Simulation summary

At the r2SCAN meta-GGA level, the (10-12) facet of lanthanum dialuminide (space group P6/mmm) shows an E_vac − EF of 3.10 eV. According to r2SCAN meta-GGA, the (010) facet of Sc4ZrN5 (space group Cmmm) has an E_vac − EF of 2.48 eV. At the r2SCAN meta-GGA level, the (411) facet of Co5Pt4 (space group I4/mmm) shows an E_vac − EF of 4.90 eV. According to r2SCAN meta-GGA, the (001) surface of TaCoNi2 (space group Cmcm) has an E_vac − EF of 5.00 eV. At the r2SCAN meta-GGA level, the (21-30) facet of YZrWOs3 (space group P6_3mc) shows an E_vac − EF of 3.79 eV. According to r2SCAN+rVV10, the (10-2) facet of molybdenum trisulfide (space group P2_1/m) has an E_vac − EF of 4.79 eV. At the DFT-LDA level, the (010) facet of Y5Si4 (space group Pnma) shows an E_vac − EF of 4.65 eV. According to r2SCAN meta-GGA, the (021) surface of LuY4Co4Al3 (space group Cmcm) has an E_vac − EF of 3.34 eV. According to r2SCAN meta-GGA, the (111) surface of Hf2TaGe2 (space group P4/mbm) has an E_vac − EF of 4.26 eV. At the r2SCAN meta-GGA level, the (110) surface of TlRh2O4 (space group Fd-3m) shows an E_vac − EF of 4.58 eV. According to r2SCAN meta-GGA, the (100) facet of V3O (space group P2_1/m) has an E_vac − EF of 4.47 eV. At the r2SCAN meta-GGA level, the (111) facet of Ba2RuTaO6 (space group Fm-3m) shows an E_vac − EF of 3.28 eV. According to r2SCAN meta-GGA, the (110) surface of L12 Cu3Ag (space group Pm-3m) has an E_vac − EF of 4.45 eV. According to r2SCAN meta-GGA, the (10-1) facet of MnFeSi2 (space group P2_1) has an E_vac − EF of 4.98 eV. At the r2SCAN meta-GGA level, the (0001) facet of Y5ZrN6 (space group P6_3/mmc) shows an E_vac − EF of 3.73 eV. At the r2SCAN meta-GGA level, the (105) facet of ThCr2Si2-type BaNi2As2 (spin-paired calculation) shows an E_vac − EF of 2.95 eV. At the r2SCAN meta-GGA level, the (331) facet of Zr3AlSi5 (space group Cmcm) shows an E_vac − EF of 4.12 eV. According to r2SCAN meta-GGA, the (103) facet of Zr2Si3 (space group Pmma) has an E_vac − EF of 4.38 eV. At the r2SCAN meta-GGA level, the (301) facet of La2InGe2 (space group P4/mbm) shows an E_vac − EF of 3.32 eV. According to DFT (PBEsol), the (001) facet of KCu5Si3 (space group Cmcm) has an E_vac − EF of 2.54 eV. According to DFT (PBEsol), the (10-13) surface of PtReN2 (space group P63/mmc) has an E_vac − EF of 5.15 eV. At the r2SCAN meta-GGA level, the (11-21) facet of β-divanadium nitride shows an E_vac − EF of 4.33 eV. According to r2SCAN+rVV10, the (001) facet of Ac2IrN3 (space group Immm) has an E_vac − EF of 2.43 eV. According to r2SCAN meta-GGA, the (001) facet of Hf10CuC8S4 (space group P2/m) has an E_vac − EF of 4.73 eV. At the r2SCAN meta-GGA level, the (113) facet of Hf3NiPt2 (space group Cmcm) (spin-paired calculation) shows an E_vac − EF of 4.13 eV. At the r2SCAN meta-GGA level, the (310) surface of Y5Ag2 (space group C2/c) shows an E_vac − EF of 3.27 eV. At the r2SCAN+rVV10 level, the (10-17) surface of La2GeS (space group R-3m) shows an E_vac − EF of 3.46 eV. According to r2SCAN+rVV10, the (0001) facet of Sc3Hg4N2 (space group P-3m1) has an E_vac − EF of 4.44 eV. At the DFT (PBEsol) level, the (11-20) facet of LiCuAl (space group P3m1) shows an E_vac − EF of 3.86 eV. At the r2SCAN meta-GGA level, the (111) facet of NiCu2Zn (space group P4/mmm) (spin-paired calculation) shows an E_vac − EF of 4.84 eV. According to r2SCAN meta-GGA, the (112) facet of Sc4Co2GaGe (space group P4/mmm) has an E_vac − EF of 3.87 eV. At the r2SCAN+rVV10 level, the (21-30) facet of Y4AlN3 (space group P6_3/mmc) shows an E_vac − EF of 2.58 eV.